First-principles data

| Compound | Symmetry | Case | Method | Calculated band gap [eV] |
|---|---|---|---|---|
| Ti$_3$Pd$_5$ | P4/mmm, no. 123 | -1.2% [100] uniaxial strain | HSE | 0.00 |
| ordered Sn$_{0.5}$Ge$_{0.5}$O | Pc, no. 7 | (010) plane strained biaxially by +0.5% | DD-RSH-CAM | 2.72 |